Calculated properties

According to r2SCAN+rVV10, rhombohedral Al6Ge5(10-11) covered by hexagonal GaN(11-20) has a work of separation W_sep of 1.98 J m⁻², a shortest nearest-neighbour distance across the interface of 1.85 Å and an interfacial dipole of 0.0712 eV.
According to r2SCAN+rVV10, Ni(001) on CaMoO4(001) (remark: this method failed a lab check: a work of adhesion's change between two substrates) has a work of separation W_sep of 1.29 J m⁻², a W_adh (upper limit 2 × metal surface energy) of 1.29 J m⁻² and a wetting angle θ of 124 degrees.
According to r2SCAN+rVV10, a MoS2/ZrNBr van der Waals heterostructure has an interlayer adhesion energy of 15.4 meV/Å^2, a van der Waals gap of 3.44 Å and an interfacial dipole of 0.0816 eV.
At the derived from HSE06 and from an estimate of the branch point (r2SCAN+rVV10) level, SiTe in Cmc2_1 shows an EBP − E_CBM (shifted) of -0.972 eV.
At the r2SCAN+rVV10 with HSE06 band edges level, CH on ZrSe2 (remark: unreliable, as it has next to no gap) shows a conduction-band offset (CH minus ZrSe2) of 3.52 eV.
At the a dielectric-dependent hybrid with spin–orbit coupling level, the SrHf0.75Zr0.25O3–PbTi0.75Hf0.25O3 heterointerface, strained to PbTi0.75Hf0.25O3 (001) (remark: this method failed a lab check: barrier for electrons) shows a conduction-band offset (PbTi0.75Hf0.25O3 minus SrHf0.75Zr0.25O3) of -2.27 eV.
At the r2SCAN+rVV10 level, NiAl(110) on ZrN(110) shows a work of separation W_sep of 2.83 J m⁻², a W_adh (upper limit 2 × metal surface energy) of 2.83 J m⁻², a wetting angle θ of 65.5 degrees and an interlayer distance at the interface of 2.24 Å.
According to HSE06 with r2SCAN's spin-orbit shift, Mg(OH)2 on MoSeTe has a calculated band gap Eg of MoSeTe of 1.59 eV and a calculated band gap Eg of Mg(OH)2 of 4.69 eV.
According to r2SCAN+rVV10 with HSE06 band edges, rhombohedral IrF3(01-12) deposited on rhombohedral RhF3(01-12) has a valence-band offset (IrF3 minus RhF3) of 0.979 eV and a conduction-band offset (IrF3 minus RhF3) of 1.01 eV.
According to r2SCAN meta-GGA, cubic perovskite EuTiO3 (remark: the crystal is unstable) has an exothermicity of the reaction with Mg(s) of 0.67 eV per Mg atom.
According to HSE06 with spin–orbit coupling, InAs/Hg0.375Cd0.625Se on InAs(110) has a valence-band offset (InAs minus Hg0.375Cd0.625Se) of 0.447 eV, a calculated band gap Eg of InAs of 0.300 eV and a calculated band gap Eg of Hg0.375Cd0.625Se of 0.700 eV.
According to r2SCAN+rVV10, tetragonal InPS4(100) covered by cubic SrSe(100) has a work of separation W_sep of 0.215 J m⁻², a shortest nearest-neighbour distance across the interface of 3.19 Å and an interfacial dipole of -0.298 eV.
At the r2SCAN+rVV10 level, Fm-3m LaSe(100) on Fm-3m Al(100) shows a work of separation W_sep of 1.39 J m⁻², a shortest nearest-neighbour distance across the interface of 3.14 Å and a V_CPD of -1.98 eV.
At the r2SCAN meta-GGA level, the TiN/GaAs(001) interface shows an areal energy density of the interface of 1.59 J m⁻².
According to r2SCAN meta-GGA, the Pd/BP(110) interface has an areal energy density of the interface of -0.175 J m⁻².
According to r2SCAN+rVV10, cubic MgAl2O4(110) covered by cubic AlAs(110) has a work of separation W_sep of 1.59 J m⁻², a shortest nearest-neighbour distance across the interface of 1.81 Å and an interfacial dipole of 1.59 eV.
At the r2SCAN+rVV10 with HSE06 band edges level, trigonal GeO2(10-10) deposited on tetragonal Ca3BN3(110) shows a valence-band offset (GeO2 minus Ca3BN3) of -4.46 eV.
At the r2SCAN+rVV10 with HSE06 band edges level, cubic SrF2(110) deposited on monoclinic Gd3BiO3(100), coincidence cell 2 (remark: 4f levels left out) shows a valence-band offset (SrF2 minus Gd3BiO3) of -7.41 eV and a conduction-band offset (SrF2 minus Gd3BiO3) of 1.04 eV.
According to r2SCAN+rVV10 with HSE06 band edges, orthorhombic BaZnF4(010) deposited on monoclinic ScTaO4(110) has a valence-band offset (BaZnF4 minus ScTaO4) of -1.60 eV and a conduction-band offset (BaZnF4 minus ScTaO4) of -0.222 eV.
At the r2SCAN+rVV10 level, rhombohedral Al2O3(01-12) covered by cubic Na2S(111), coincidence cell 2 shows a work of separation W_sep of 0.483 J m⁻², a shortest nearest-neighbour distance across the interface of 2.29 Å and an interfacial dipole of -1.64 eV.
At the r2SCAN+rVV10 with HSE06 band edges level, α-Ti3SiC2(0001) deposited on cubic Cu3VS4(110) (remark: this method failed a lab check: a barrier's change between two metals on one substrate) shows an n-SBH of 0.474 eV and a p-SBH of 1.53 eV.
According to r2SCAN+rVV10 with HSE06 band edges, orthorhombic Si2N2O(010) deposited on cubic Si(111) has a valence-band offset (Si2N2O minus Si) of -2.42 eV and a conduction-band offset (Si2N2O minus Si) of 3.12 eV.
At the r2SCAN+rVV10 level, Cu(001) on N-terminated tungsten carbide-structured TaN(10−12) shows a work of separation W_sep of 2.07 J m⁻², a W_adh (upper limit 2 × metal surface energy) of 2.07 J m⁻², a wetting angle θ of 88.5 degrees and an interlayer distance at the interface of 1.61 Å.
At the HSE06 with spin–orbit coupling level, the ZnS0.375Se0.3125Te0.3125–Hg0.125Zn0.875S0.875Se0.125 heterointerface, strained to GaAs (001) shows a conduction-band offset (Hg0.125Zn0.875S0.875Se0.125 minus ZnS0.375Se0.3125Te0.3125) of -0.310 eV, a valence-band offset (ZnS0.375Se0.3125Te0.3125 minus Hg0.125Zn0.875S0.875Se0.125) of 0.634 eV, a calculated band gap Eg of ZnS0.375Se0.3125Te0.3125 of 2.06 eV and a calculated band gap Eg of Hg0.125Zn0.875S0.875Se0.125 of 2.39 eV.